Within HSE06 hybrid DFT, BaZnOSe (Cmcm) (on the lattice of BaZnOS) is found to have a calculated bandgap of 2.9 eV.
Within PET-OMAD-S (machine-learned potential), intermetallic MoIr5Al4 (P4/mmm) (remark: without LO-TO splitting) is found to have a highest Γ-point phonon frequency of 420 cm⁻¹.
InGaAsSb (P4mm) was studied in HISS+SOC, where its near-Fermi-level density of states (DOS, window half-width ≈ 0.2 eV) equals 0.284 states/eV per atom and its avg. Fermi velocity v_F equals 9.651 10⁵ m/s.
GaCl2Br (C2/m) (4.5 GPa) was studied in rVV10, where its calculated E_g (direct) equals 3.152 eV.
Within Hartree-Fock, LiScNiSi (lithium scandium nickel silicide) (F-43m) (+1.2% (001) biaxial strain) is found to have an energy relative to the unstrained structure of 1.890 meV atom⁻¹ and an avg. in-plane stress (+ = tension) of 1.749 GPa.
Al4P2AsSb (R3m) was studied in PET-OMAD-S (machine-learned potential), where its elastic stiffness coefficient c44 equals 31.36 GPa, its ν_VRH equals 0.291, its Vickers hardness H_V from an empirical formula equals 5.029 GPa, its longitudinal wave speed c_L in a polycrystal equals 5.839 km s⁻¹, its transverse wave speed c_T in a polycrystalline solid equals 3.172 km s⁻¹ and its Debye temperature from elastic constants equals 370.6 K.
In4P3Bi (P-43m) (in the unit cell of In4As3Bi) was studied in AM05, where its calculated bandgap equals 0.0 eV.
intermetallic MgLaCu2 (Fm-3m) was studied in HISS, where its near-Fermi-level density of states (DOS, window half-width ≈ 0.2 eV) equals 0.778 states/eV per atom and its avg. Fermi velocity v_F equals 4.764 10⁵ m/s.
CdSnSe (cadmium tin selenide) (P3m1) was studied in DFT-LDA, where its elastic stiffness coefficient c13 equals 46.96 GPa, its elastic stiffness coefficient c33 equals 83.02 GPa, its elastic stiffness coefficient c44 equals 31.86 GPa, its ν_VRH equals 0.321, its longitudinal wave speed c_L in a polycrystal equals 3.394 km s⁻¹ and its transverse wave speed c_T in a polycrystalline solid equals 1.743 km s⁻¹.
intermetallic Ir3Ga (Cmmm) was studied in r2SCAN meta-GGA, where its heat of formation equals -0.2 eV per atom.
Within BLYP, ordered NbAs0.5P0.5 (Imm2) is found to have a volume of 18 A^3/atom.
Within DFT (PBEsol), intermetallic Ti2CoAl8 (P4/mmm) is found to have an elastic stiffness coefficient c33 of 222.2 GPa, an elastic stiffness coefficient c44 of 78.90 GPa, a ν_VRH of 0.229, a longitudinal wave speed c_L in a polycrystal of 7.720 km s⁻¹, a transverse wave speed c_T in a polycrystalline solid of 4.576 km s⁻¹ and a Debye temperature from elastic constants of 609.9 K.
Cd3HgSeTe3 (Pmm2) was studied in DFT (PBEsol), where its volume equals 33 A^3/atom.
ordered Sn0.375Si0.375Ge0.25 (Cm) was studied in r2SCAN meta-GGA, where its calculated bandgap equals 0.0 eV.
Within DFT-LDA, Cu2PbSe2Te (Imm2) (remark: doubtful: it includes the strain energy of another functional's geometry) is found to have a heat of formation of -0.1 eV per atom.
AgBO2 (C2/c) was studied in r2SCAN+rVV10, where its volume equals 12 A^3/atom.
BeCd4S5 (beryllium cadmium sulfide) (I-4) (2 GPa) was studied in DFT (PBEsol), where its volume equals 21 A^3/atom.
Within r2SCAN meta-GGA, Sc2GaAlN4 (scandium gallium aluminum nitride) (C2/m) (2 GPa) is found to have a volume of 10 A^3/atom.
Cd3Se2Te (C2) was studied in PBE0-1/3+SOC, where its calculated E_g (direct) equals 1.683 eV.
BeZn2CdSe4 (beryllium zinc cadmium selenide) (P-42m) (in the unit cell of BeZn2CdS4) was studied in HSEsol, where its calculated E_g (direct) equals 2.937 eV.
Within DFT-LDA, rutile-type IrO2 (+2% uniaxial strain parallel to [100]) is found to have a near-Fermi-level density of states (DOS, window half-width ≈ 0.2 eV) of 0.472 states/eV per atom, an energy relative to the unstrained structure of 1.060 meV atom⁻¹ and a stress along the uniaxial loading direction (positive for tension) of 1.848 GPa.
Within HSE06 hybrid DFT, intermetallic Ni3In2Bi (P-6m2) is found to have a calculated bandgap of 0.0 eV.
In3GaAlP5 (indium gallium aluminum phosphide) (Cm) was studied in DFT (PBEsol), where its heat of formation equals -0.3 eV per atom.
Nb2Ge (P4/nmm) was studied in DFT (PBEsol), where its ρλ along the c-axis equals 16.64 10⁻¹⁶ Ω m².